DFT results

r2SCAN predicts that a Ga dangling bond (backed by two As and one O) with added H near the interface of Al2O3 on Ga-terminated GaAs(001) (interface 2: GaAs(001)/Al₂O₃, lower GaAs face, cation termination, 0.5 Å into GaAs) (remark: one site in one model; shallow levels aren't counted; a lower structure may be missing) has a stable charge state q for E_F anywhere in the GaAs band gap of 0.00 e.